First-principles data

PBEsol (partly with r2SCAN force constants) + T-matrix run on gallium nitride, Ru_Ga center, defect charge of +1 (remark: not checked against measurements; the defect's scattering is probably a little low; a charged defect's resonance can depend on the cell's size; from a small supercell, whose images affect the defect strongly) finished: lowest phonon scattering resonance frequency (sharp or broad) from phase-shift analysis = 3.2 THz
HSE06 (partly with r2SCAN force constants) + T-matrix run on indium phosphide, Sr_In center, defect charge of -1 (remark: not checked against measurements; the defect's scattering is probably a little low; a charged defect's resonance can depend on the cell's size) finished: lowest phonon scattering resonance frequency (sharp or broad) from phase-shift analysis = 1.4 THz
PBEsol (partly with r2SCAN force constants) + T-matrix run on cubic diamond (carbon), Au_C center, charge state 0, 3 unpaired spins (remark: not checked against measurements; leaves out scattering by the defect's spin or reorientation; from a small supercell, whose images affect the defect strongly) finished: lowest phonon scattering resonance frequency (sharp or broad) from phase-shift analysis = 4.5 THz
HSE06 (partly with r2SCAN force constants) + T-matrix run on cubic boron arsenide, Fe_B center, neutral charge state with 1 unpaired electron (remark: not checked against measurements; leaves out scattering by the defect's spin or reorientation; rough, as its spin state depends on the k-points) finished: lowest phonon scattering resonance frequency (sharp or broad) from phase-shift analysis = 1.6 THz
PBEsol (partly with r2SCAN force constants) + T-matrix run on 3C-SiC [F-43m], Zn on C's site, charge +4, Zn relaxed off the site, like an interstitial beside a vacancy (remark: not checked against measurements; the defect's scattering is probably a little low; a charged defect's resonance can depend on the cell's size; from a small supercell, whose images affect the defect strongly) finished: lowest phonon scattering resonance frequency (sharp or broad) from phase-shift analysis = 3.2 THz